According to r2SCAN, neutral carbon in an interstitial position in Pt₉Sn₂Bi (P4/mmm) (24-atom host supercell) has a displacement d_max of the most displaced host atom of 0.992 Å.

According to r2SCAN, neutral oxygen in an interstitial position in La₃CrAlS₇ (P6₃) (24-atom host supercell) has a displacement d_max of the most displaced host atom of 0.616 Å.

At the r2SCAN level, a neutral Si vacancy (next to 1 C) in GeSi6C (Amm2) (64-atom cell) shows a displacement d_max of the most displaced host atom of 0.718 Å.

At the r2SCAN level, neutral oxygen in an interstitial position in Zr₂Ti₃C₅ (R3̄m) (40-atom host supercell) shows a displacement d_max of the most displaced host atom of 0.254 Å.

According to r2SCAN, the neutral tantalum vacancy (next to 4 Pd, 6 Ta and 4 W) in Ta₅W₄Pd (P4/mmm) (40-atom host supercell) has a displacement d_max of the most displaced host atom of 0.122 Å.

At the r2SCAN level, a neutral H interstitial in Mg2CdZn2O5 (R-3m) (40-atom cell) shows a displacement d_max of the most displaced host atom of 0.310 Å.

According to PBEsol, neutral fluorine in an interstitial position in PrC₃O₆H₃ (R3m) (26-atom host supercell) has a displacement d_max of the most displaced host atom of 1.392 Å.

According to r2SCAN, a neutral aluminum-on-copper antisite in HfTiCo₂Cu₂Al₂ (P4̄m2) (32-atom host supercell) has a displacement d_max of the most displaced host atom of 0.062 Å.

At the PBEsol level, a neutral In vacancy in InGa2AlAs4 (C2/m) (32-atom cell) shows a displacement d_max of the most displaced host atom of 0.523 Å.

At the PBEsol level, a neutral native cerium interstitial in tetragonal CePdAl₃ (25-atom host supercell) shows a displacement d_max of the most displaced host atom of 1.191 Å.

At the r2SCAN level, a neutral native oxygen interstitial in Ba₃ScTa₂O₉ (P3̄m1) (30-atom host supercell) shows a displacement d_max of the most displaced host atom of 1.008 Å.

At the PBEsol level, a neutral La interstitial in La3Ru2Sn7 (P2/m) (24-atom cell) shows a displacement d_max of the most displaced host atom of 1.357 Å.

At the r²SCAN+rVV10 level, a neutral native iodine interstitial in InAlI₄ (P2₁/m) (24-atom host supercell) shows a displacement d_max of the most displaced host atom of 2.983 Å.

According to r2SCAN, a neutral native tantalum interstitial in Ta₅WAl₂C₄ (P3̄m1) (48-atom host supercell) (remark: doubtful: the cells may differ in a second way, such as a distortion that only some of them made, so their differences needn't come from the stated change) has a displacement d_max of the most displaced host atom of 2.843 Å.

At the PBEsol level, a neutral native selenium interstitial in Hg₄ZnSe₂Te₃ (Imm2) (30-atom host supercell) shows a displacement d_max of the most displaced host atom of 1.304 Å.

According to r2SCAN, a neutral native manganese interstitial in Na₂CdMnCl₆ (R3) (30-atom host supercell) has a displacement d_max of the most displaced host atom of 0.871 Å.

At the r2SCAN level, neutral nitrogen in an interstitial position in LaPd₈Ni₄ (I4/mmm) (26-atom host supercell) shows a displacement d_max of the most displaced host atom of 0.206 Å.

At the r2SCAN level, a neutral native fluorine interstitial in PbReF₆ (R3̄) (32-atom host supercell) shows a displacement d_max of the most displaced host atom of 1.066 Å.

At the r²SCAN+D3(BJ) level, a neutral native titanium interstitial in HfTi₄S₁₀ (P3̄m1) (60-atom host supercell) shows a displacement d_max of the most displaced host atom of 0.085 Å.

According to PBEsol, a neutral native hydrogen interstitial in antarcticite (CaH₁₂O₆Cl₂) (42-atom host supercell) (remark: doubtful: the cell's symmetry or starting geometry may have kept it from a lower structure) has a displacement d_max of the most displaced host atom of 0.556 Å.

At the r2SCAN level, a neutral Sb interstitial in FeNiSb6 (C2/m) (32-atom cell) shows a displacement d_max of the most displaced host atom of 0.237 Å.

According to r²SCAN+D3(BJ), a neutral S interstitial in Sn4S5Te3 (P3m1) (36-atom cell) has a displacement d_max of the most displaced host atom of 0.329 Å.

At the r2SCAN level, a neutral native scandium interstitial in Sc₆As₅Se (C2/m) (36-atom host supercell) shows a displacement d_max of the most displaced host atom of 0.435 Å.

According to r2SCAN, a neutral Co interstitial in Co2BiO6 (P-31m) (27-atom cell) has a displacement d_max of the most displaced host atom of 0.377 Å.

At the r2SCAN level, a neutral Zn interstitial in Zn5Se4Te (Imm2) (30-atom cell) shows a displacement d_max of the most displaced host atom of 0.181 Å.

According to PBEsol, a neutral H interstitial in MgZnGa6 (P4/mmm) (32-atom cell) has a displacement d_max of the most displaced host atom of 0.273 Å.

At the PBEsol level, a neutral native selenium interstitial in SnGeSe₂ (Cm) (48-atom host supercell) shows a displacement d_max of the most displaced host atom of 0.850 Å.

At the r2SCAN level, neutral carbon in an interstitial position in Ba₅InAl₅ (P6̄m2) (33-atom host supercell) shows a displacement d_max of the most displaced host atom of 0.356 Å.

According to r2SCAN, a neutral O interstitial in Y2Ni2O7 (Fd-3m) (44-atom cell) has a displacement d_max of the most displaced host atom of 0.657 Å.

At the r2SCAN level, a neutral H interstitial in Sr14CaMg (P4/mmm) (32-atom cell) shows a displacement d_max of the most displaced host atom of 0.175 Å.

According to r2SCAN, the neutral scandium vacancy (15-fold site) in Sc₃PdO (Cmcm) (30-atom host supercell) has a displacement d_max of the most displaced host atom of 0.215 Å.

At the r2SCAN level, a neutral native chlorine interstitial in La₄CoCl₅ (C2/m) (30-atom host supercell) shows a displacement d_max of the most displaced host atom of 0.908 Å.